First-principles data

AlN(0001), with NH2 on three in four of the top Al atoms and NH3 on the rest, reaction N-H* + Mo(NtBu)2(NMe2)2 → N-Mo(NtBu)2(NMe2)* + HNMe2 (Mo(NtBu)2(NMe2)2 = bis(tert-butylimido)bis(dimethylamido)molybdenum), 1.00 nm² cell, gas at 10 Pa
functional: transition-state theory on optB88-vdW//r²SCAN+rVV10
remark: r2SCAN+rVV10 missed its lab check on sticking probabilities; a lower path may exist; the polar slab has an unscreened field
log10 of the reactive sticking probability at 250 °C: -11.2

the reaction Rh(cod)Cp(g) + 13 (CH3)2NNH2(g) → Rh(s) + 13 CH3NCH2(g) + 13 HCN(g) + 43/2 H2(g), cod: 1,5-cyclooctadiene
functional: CCSD(T) with measured sublimation enthalpies
ΔH$_r$ at 298 K: 15.25 eV

clean ($\bar{1}$11) surface of monoclinic HfO$_2$, recoil ejection of O from the surface, kick along the outward normal to the O atom, which has 3 O-Hf bonds to the surface and lies 0.46 Å below the highest atom, 1.31 nm² cell at 0 K, one trajectory after a recoil of 10.77 eV
functional: r²SCAN molecular dynamics
F$_{restoring}$ on O at t = 56.74 fs: 0.47 eV/Å
F$_{restoring}$ on O at t = 71.35 fs: 0.24 eV/Å

F_i in a-In-Ga-O (In:Ga = 3:1), at a site where it rests at charge -1 as a fluoride ion, with F bonded to In at 2.20 Å, In at 2.24 Å, Fermi level at the conduction band minimum, against ½F2
functional: HSE06 (relaxed in HSE06)
remark: a learned potential made the glass; not checked against measurements; one site in one model
E^f (q = -1): -2.97 eV

reaction Ru(acac)3* → Ru(acac)2* + acac* on Ru(0001) precovered with 3.8 NH per nm², 1.59 nm² cell, acac: acetylacetonate
functional: harmonic transition-state theory on r²SCAN+rVV10//rev-vdW-DF2
remark: the same calculation in rev-vdW-DF2 missed its lab check on clean surfaces' barriers; the barrier may be too high, as the path starts above the reactants' lowest state; any barrier to entering the layer is left out; DFT didn't follow the whole path; may be too fast, as any rise to the separated fragments isn't counted
base-10 logarithm of the reaction probability per incident gas molecule at 300 °C, if not blocked by the layer: 0.0

gaseous Ru(OMe), name: methoxoruthenium
functional: ωB97M-V//ωB97X-D3(BJ)
remark: a ground state's spin is unsure
proportion of Ru 5s character in the extra electron's orbital in the optimised anion structure: 64 %
proportion of Ru 4d character in the extra electron's orbital in the optimised anion structure: 10 %
proportion of O 2p character in the extra electron's orbital in the optimised anion structure: 6 %
residual weight of the relaxed anion's extra-electron orbital after projecting out the occupied free-atom shells: 16 %
excess-electron orbital RMS radius (optimised anion): 2.2 angstrom

lone indium atom on a free-standing one-layer 1H-MoSe$_2$ membrane with one vacant Se column (two Se atoms missing)
functional: RPBE on r²SCAN+rVV10 geometries
remark: the same calculation in r2SCAN+rVV10 missed its lab check; the top is a crossing of two electronic states
relative energy of the permeation transition state (reference: isolated atom): 1.25 eV
transition-state energy for passing through the sheet, relative to an adatom on the pristine sheet: 1.73 eV

the gas-phase dissociation SiFCl2I⁻ → SiFCl2⁻ + I
functional: ωB97M-V//ωB97X-D3(BJ)
remark: not checked against measurements
dissociation energy D_0: 1.36 eV